DFT results

r²SCAN run on (100) La21Mn8C12Bi7 surface [#225], a half layer of C termination above 4 La and, on the other side, a half layer of C termination above La5Bi5 finished: mean surface energy = 0.84 J/m², mean tensile surface stress averaged over directions = 0.9 N/m
r²SCAN+rVV10 run on Hg2CdS3 (mercury cadmium sulfide) [#9], (010) face, Hg2S2 termination above HgCdS2 and, on the other side, HgCdS2 termination above HgCdS2 finished: mean surface energy = 0.42 J/m², mean tensile surface stress averaged over directions = 0.2 N/m
r²SCAN run on (111) intermetallic HoPdBi surface [#216], Bi termination above Pd and, on the other side, Ho termination above Pd finished: mean surface energy = 1.45 J/m², mean tensile surface stress averaged over directions = 0.8 N/m
r²SCAN run on (11-20) Co6Si2B surface [#189], Co termination above 2 Co and, on the other side, 2 Co termination above Si2B finished: mean surface energy = 2.33 J/m², mean tensile surface stress averaged over directions = 2.2 N/m